Simulation summary

| compound | symmetry | case | theory | remark | result |
|---|---|---|---|---|---|
| clean Al(111) | - | ordered monolayer of the carboxylic acid C13H23F3O2 (R-COOH → RCOO* + ½ H2, R = 12,12,12-trifluorododecyl), surface density 4.84 molecules per nm², 1 in each cell | optB88-vdW on rev-vdW-DF2 geometries | not checked against measurements; a thicker slab binds a little more weakly | grafting energy per molecule from the vapour onto the ungrafted surface (favourable when negative) -3.30 eV |
| additional rhodium atom in the amorphous La2O3 matrix | - | defect charge +1, EF at mid-gap, mean over cells (lowest-energy site in each) | DD-PBE0 on r²SCAN geometries | not checked against measurements; a learned potential made the glass; the glass settled further in some cells | solution energy relative to an isolated Rh atom -3.88 eV |
| Si2Cl6 adsorbed on Co/Si-terminated CoSi(100) precovered with 6.8 Cl per nm² | - | 1.17 nm² cell | r²SCAN+rVV10//rev-vdW-DF2 | the same calculation in rev-vdW-DF2 missed its lab check on clean surfaces; the slab's lower magnetic state isn't used | E_ads (negative if bound) -0.51 eV |
| Cl in-diffusion saddle point for the mixed Al–Ni termination of NiAl(110) | - | Cl at 1.4 atoms/nm², between the most stable on-surface site and the most stable site in the 2.15–4.3 Å subsurface region | rev-vdW-DF2 | the saddle leads to a state with a displaced host atom | largest shift in a host atom's position 1.50 Å; host strain energy E_strain 4.16 eV |
| Si dangling bond (backed by two Si and one O) near the interface of SiO2 on Si(001) under 1.5% biaxial tension | - | 0.7 Å into the Si from interface 2, total charge 0, reaction: Si• + H2 → Si-H + H | r2SCAN | one path at one site in one model; the same calculation in HSE06 missed its lab check | reaction energy at infinite separation of reactants and products 1.27 eV |
| wurtzite AlN | P63mc | Ga on Al's site next to a vacancy of Al, charge -3, atom: N with 3 Al at 1.78 to 1.80 Å, 2.1 Å from the defect | r²SCAN ΔSCF | such values missed their lab check | N 1s XPS chemical shift relative to the defect-free host -3.02 eV; initial-state contribution to the N 1s core-level shift relative to the perfect crystal -2.94 eV; ΔEB(N 1s) due to final-state effects (vs. the pristine host) -0.08 eV |
| initially bare Ta(110), after adsorbing 19.6 Cl per nm² | - | 0.92 nm² cell | rev-vdW-DF2//r²SCAN+rVV10 | a rebuilt layer, which a real surface needn't reach; r2SCAN+rVV10 missed its lab check on level shifts | work function (WF) 5.05 eV; ΔWF vs. unmodified surface 0.12 eV |
| reaction 3 Mo(N(CH3)2)4(g) + SiHCl3(g) → Mo3Si(s) + 12 CH3NCH2(g) + 5 H2(g) + 3 HCl(g) | - | - | ωB97M-V with measured sublimation enthalpies and rev-vdW-DF2's formation energy of the solid | this method missed its lab check | ΔH(298 K) of reaction 6.69 eV |
| wurtzite GaN | - | boron–iron defect pair (B_Ga–Fe_Ga), minimum-energy configuration at every charge state | HSE06 | not checked against measurements | lowest eigenvalue of the elastic dipole tensor in charge state -1, with the Fermi level at the VBM (positive for lattice expansion) -16.0 eV; middle eigenvalue of the elastic dipole tensor, charge state -1, EF at the valence band maximum (positive for lattice expansion) -12.1 eV; elastic dipole tensor, max. principal value (q = -1, EF at VBM, > 0 for expansion) -11.8 eV |
| CH3C(CH)O* → CH3C(C)O* + H* on the Al-terminated RuAl(100) surface | - | - | rev-vdW-DF2 | - | magnitude of the imaginary vibrational wavenumber at the saddle point, slab kept rigid 851 cm-1; Q_ads^TS (Bader, net) -2.64 e; ZPE correction to the forward barrier -0.17 eV |
| clean Ir(111) | - | band of the bend of IrH bonded to 9 Ir (the lower in wavenumber of 2 such; one mode per cell) at the reacting site before the step Et* + H* → C2H6 (earlier: C2H6 dissociates at a bond to H), in-plane cell area of 1.0 nm² | PBEsol | such values missed their lab check in r2SCAN+rVV10 | band position (harmonic approximation) 366 cm-1 |
| elementary step *CHCHCHCHCCHCH → *CHCHCCHCHCHC + *H on the Ni/Si-terminated (010) facet of NiSi in the cell setting with b < a < c | - | - | r²SCAN+rVV10//rev-vdW-DF2 | not checked against measurements; the surface itself rearranges | ΔE_rxn (species adsorbed separately) -0.82 eV |